Calculated properties

With HSE06's form, we obtain for ordered Mg0.75Zn0.25O (Pm-3m, no. 221) an EXX fraction α set by Koopmans' condition of 39 % and a level of the hole's orbital when empty less that when filled, in HSE06 of -0.92 eV.